Computed values

Task: estimate the DFT (PBEsol) result for theta-Al2O3.
Answer: frequency of the lowest Γ-point optical mode (negative values denote imaginary frequencies) 185.7 cm-1, one-third of the trace of the high-frequency dielectric tensor 3.191 and directionally averaged long-wavelength refractive index 1.786
In the lab, Al2O3 (sapphire, R-3c) shows an electronic permittivity of 3.071 (single crystal, extrapolated from visible refractive index, refractive index dispersion) and a refractive index of 1.762 (mean index).

Q: What does DFT (PBEsol) give for wurtzite AlSb ((0001) biaxial strain, ε = +0.8%)?
A: The frequency of the lowest Γ-point optical mode (negative values denote imaginary frequencies) is 44.22 cm-1.

Q: What does MACE-MPA-0 (machine-learned potential) give for TaP (P-6m2)?
A: The frequency of the lowest Γ-point optical mode (negative values denote imaginary frequencies) is 202.8 cm-1.

Q: What does DFT (PBEsol) give for Mg2SnGeO6 (#146)?
A: The frequency of the lowest Γ-point optical mode (negative values denote imaginary frequencies) is 168.9 cm-1, the one-third of the trace of the high-frequency dielectric tensor is 3.767, the directionally averaged long-wavelength refractive index is 1.941 and the n_e − n_o is -0.101.

Q: What does PET-OMat-S (machine-learned potential) give for HfTiN (Pmn21)?
A: The frequency of the lowest Γ-point optical mode (negative values denote imaginary frequencies) is 71.60 cm-1.

Q: What does MACE-MPA-0 (machine-learned potential) give for Pb2BiNbO6 (P4/mmm)?
A: The frequency of the lowest Γ-point optical mode (negative values denote imaginary frequencies) is -264.9 cm-1.

Task: estimate the MACE-MPA-0 (machine-learned potential) result for SnSb7 (#160).
Answer: frequency of the lowest Γ-point optical mode (negative values denote imaginary frequencies) 43.81 cm-1

Task: estimate the WC result for Na4HgSb2 (#166).
Answer: frequency of the lowest Γ-point optical mode (negative values denote imaginary frequencies) 26.51 cm-1

Q: What does DFT (PBE) give for SrCdZnAs2 (#156)?
A: The frequency of the lowest Γ-point optical mode (negative values denote imaginary frequencies) is 52.34 cm-1.

Q: What does MACE-MPA-0 (machine-learned potential) give for KLaBiTaO6 (#99)?
A: The frequency of the lowest Γ-point optical mode (negative values denote imaginary frequencies) is -64.22 cm-1.

Task: estimate the DFT (PBEsol) result for Al5PAs4 (R3m) (-0.5% biaxial strain in the (0001) plane).
Answer: frequency of the lowest Γ-point optical mode (negative values denote imaginary frequencies) 51.30 cm-1, one-third of the trace of the high-frequency dielectric tensor 9.257, directionally averaged long-wavelength refractive index 3.042 and n_e − n_o 0.004

Q: What does DFT (PBE) give for hexagonal La2O3 (P-3m1) (-0.8% biaxial strain in the (0001) plane)?
A: The frequency of the lowest Γ-point optical mode (negative values denote imaginary frequencies) is 98.66 cm-1.

Task: estimate the DFT (PBEsol) result for Ba4Ta2O9 (P63/m) (+1.2% biaxial strain in the (0001) plane).
Answer: frequency of the lowest Γ-point optical mode (negative values denote imaginary frequencies) 37.78 cm-1

Q: What does DFT (PBEsol) give for a two-dimensional structure of WSe2 (ε_biax = +1% in plane)?
A: The frequency of the lowest Γ-point optical mode (negative values denote imaginary frequencies) is 173.5 cm-1.

Task: estimate the DFT (PBEsol) result for BaSb2O6 (P-31m) (-3.6% biaxial strain in the (11-20) plane, other dimensions held).
Answer: frequency of the lowest Γ-point optical mode (negative values denote imaginary frequencies) 104.8 cm-1, one-third of the trace of the high-frequency dielectric tensor 3.519 and directionally averaged long-wavelength refractive index 1.876

Task: estimate the MACE-MPA-0 (machine-learned potential) result for SrSc2PbO6 (#155).
Answer: frequency of the lowest Γ-point optical mode (negative values denote imaginary frequencies) -131.8 cm-1

Task: estimate the PET-OMAD-S (machine-learned potential) result for In4AlBAs6 (P3m1).
Answer: frequency of the lowest Γ-point optical mode (negative values denote imaginary frequencies) 28.18 cm-1

Q: What does PET-OMAD-S (machine-learned potential) give for TaSiC2 (#156)?
A: The frequency of the lowest Γ-point optical mode (negative values denote imaginary frequencies) is 46.44 cm-1.

Q: What does r2SCAN meta-GGA give for Cu2InAlO4 (#164)?
A: The frequency of the lowest Γ-point optical mode (negative values denote imaginary frequencies) is 52.34 cm-1.

Q: What does DFT (PBEsol) give for B20 CoSi (P213)?
A: The frequency of the lowest Γ-point optical mode (negative values denote imaginary frequencies) is 201.3 cm-1.

Q: What does DFT (PBE) give for In3AsSb2 (#44)?
A: The frequency of the lowest Γ-point optical mode (negative values denote imaginary frequencies) is 40.54 cm-1.

Task: estimate the SevenNet-0 (machine-learned potential) result for PdNiGe2 (#31).
Answer: frequency of the lowest Γ-point optical mode (negative values denote imaginary frequencies) 58.66 cm-1

Q: What does DFT (PBE) give for B2 AlNi ((111) biaxial strain, ε = +1.5%)?
A: The frequency of the lowest Γ-point optical mode (negative values denote imaginary frequencies) is 266.1 cm-1.

Task: estimate the SevenNet-l3i5 (machine-learned potential) result for Ge4SSe3 (P4/mmm).
Answer: frequency of the lowest Γ-point optical mode (negative values denote imaginary frequencies) -130.4 cm-1